Calculated properties

Within r²SCAN on HSE06 geometries, F on O's site next to Si on La's site in hexagonal La2O3 [P-3m1] (charge +1, spin 1/2, on the O site with 6 La at a mean 2.73 Å, about C1 symmetry, nucleus: Si with 4 O at 1.65 to 1.68 Å, part of the defect, 3.97 Å from the atom with the most spin) (remark: this charge is never the stable one; the cell is far too small for this state) is found to have a site spin magnetisation (Voronoi-cell integration) of 0.003 electrons.